| Formula | Case | Method | Remark | Rice-Wang change in the work of separation per solute atom (negative if embrittling) (solute at its most stable site on either fracture surface) [eV] |
|---|---|---|---|---|
| sulfur atom replacing nickel at the Σ3 [1-10](111) symmetric tilt grain boundary in NiAl of CsCl type | Γ = 1/0.57 atoms/nm² | PBEsol | not checked against measurements | -3.06 |